{"formula": "melt-quenched amorphous InGaZnO4 (quench rate 270 K/ps)", "case": "O atom (bonded to 1 In and 3 Zn; 2.95 Å from the defect) at an O vacancy holding one H (charge -1; as H on metal; the missing O was bonded to 1 In, 1 Ga and 2 Zn; nearest metals Ga at 1.9 Å, In at 2.2 Å, Zn at 2.2 Å, Zn at 2.7 Å and Zn at 3.6 Å)", "xc": "r2SCAN", "remark": "such values missed their lab check; a learned potential made the glass; it may ionize in a larger cell; metals trap two of the electrons, and in HSE06 such forms are almost never as stable as charge +1", "¹⁷O NMR quadrupolar coupling parameter C_Q [MHz]": 1.24, "asymmetry parameter of the nuclear quadrupole interaction": 0.23}